Task: estimate the rSCAN result for FeTi [Pm-3m] (remark: doubtful).
Answer: electronic density of states near the Fermi level (within about 0.2 eV) 0.203 states/eV per atom

Task: estimate the PBEsol result for LuIn2Ga [P4/mmm].
Answer: ΔH_f -0.41 eV atom⁻¹